DFT results

Crystal	Symmetry	Case	Theory	Remark	Result
rutile (titanium dioxide)	-	interstitial Ag atom	r²SCAN	the spin is unsure; a lower state may be missing; the guest may have taken a host atom's site	number of unpaired electrons per defect of charge +2 1; number of unpaired electrons per defect of charge +1 0.0; m_loc(Ag), q = +2, PAW-sphere projection 0.45 μ_B
HfZrO4	Cmmm	interstitial P	r²SCAN	the spin is unsure; a lower state may be missing	number of unpaired electrons per defect of charge +5 0.0; number of unpaired electrons per defect of charge +3 0.0; number of unpaired electrons per defect of charge -1 0.0; number of unpaired electrons per defect of charge -3 0.0; number of unpaired electrons per defect of charge -4 1; number of unpaired electrons per defect of charge -5 0.0